Relaxed structures from a DFT study of a free-standing 1.86 nm thick (110) film of RuSi (Pm-3m); 9 atomic layers

They can include metastable forms, forms that only their symmetry keeps from distorting, and reference structures, such as a clean host or a free molecule. Many lattices were held, and may come from another functional.

A film (9 Ru and 9 Si atoms), relaxed in PBEsol:
18
Lattice="2.9158 0 0 0 4.1235 0 0 0 31.5" pbc="T T F"
Si 1.458 0 7.467
Ru 0 2.062 7.627
Si 1.458 2.062 9.542
Ru 0 0 9.646
Si 1.458 0 11.63
Ru 0 2.062 11.661
Ru 0 0 13.709
Si 1.458 2.062 13.686
Si 1.458 0 15.75
Ru 0 2.062 15.75
Ru 0 0 17.791
Si 1.458 2.062 17.814
Ru 0 2.062 19.839
Si 1.458 0 19.87
Ru 0 0 21.854
Si 1.458 2.062 21.958
Ru 0 2.062 23.873
Si 1.458 0 24.033

A film (9 Ru and 9 Si atoms), relaxed in r2SCAN:
18
Lattice="2.9158 0 0 0 4.1235 0 0 0 31.5" pbc="T T F"
Si 1.458 0 7.45
Ru 0 2.062 7.597
Si 1.458 2.062 9.52
Ru 0 0 9.626
Si 1.458 0 11.621
Ru 0 2.062 11.648
Ru 0 0 13.703
Si 1.458 2.062 13.679
Si 1.458 0 15.75
Ru 0 2.062 15.75
Ru 0 0 17.797
Si 1.458 2.062 17.821
Si 1.458 0 19.879
Ru 0 2.062 19.852
Ru 0 0 21.874
Si 1.458 2.062 21.98
Ru 0 2.062 23.903
Si 1.458 0 24.05
